Simulation summary

Calculations on Re3P (I-4) with DFT-PBEsol yield a DOS within ~0.4 eV of E_F of 0.665 states/eV per atom.

Calculations on Ti3C2Si (P63/mmc) ((10-10) in-plane biaxial strain of +3%, no out-of-plane cell relaxation) with HSEsol yield a DOS within ~0.4 eV of E_F of 0.257 states/eV per atom, an E_strained − E_unstrained of 32.04 meV/atom and a mean biaxial stress (tension positive) of 13.76 GPa.

Calculations on Ba5ZnCd5 (Amm2) ((001) in-plane biaxial strain of +2%, no out-of-plane cell relaxation) with DFT-r2SCAN yield a DOS within ~0.4 eV of E_F of 0.881 states/eV per atom, an E_strained − E_unstrained of 4.503 meV/atom and a mean biaxial stress (tension positive) of 0.968 GPa.

With r2SCAN+D3(BJ), we obtain for Ti3VC2P2 (P-3m1) a DOS within ~0.4 eV of E_F of 0.421 states/eV per atom.